When Ge at the symmetric [1-100] tilt grain boundary with (11-21) boundary plane in hcp Ru (most stable site, one solute atom per 0.84 nm²) is calculated with r²SCAN, the solute-to-nearest-Ru distance for the Ge solute is 2.50 Å, the net Bader charge of the Ge solute is 0.21 e and the atomic volume of the Ge solute (Voronoi) is 13.9 Å3.